Calculated properties

compound  case  theory  remark  binding energy (positive if bound) relative to interstitial H 7.3 Å into the bixbyite In2O3 (Fermi level at the VBM of bixbyite In2O3) [eV]  binding energy (positive if bound) relative to interstitial H 7.3 Å into the bixbyite In2O3 (Fermi level at mid-gap of bixbyite In2O3) [eV]  binding energy (positive if bound) relative to interstitial H 7.3 Å into the bixbyite In2O3 (Fermi level at the CBM of bixbyite In2O3) [eV]
Cu on In's site with added H near the interface of amorphous Al2O3 on bixbyite In2O3(001)  3.7 Å into the bixbyite In2O3 from interface 1  r²SCAN  one site in one model; not checked against measurements  0.49  0.53  1.04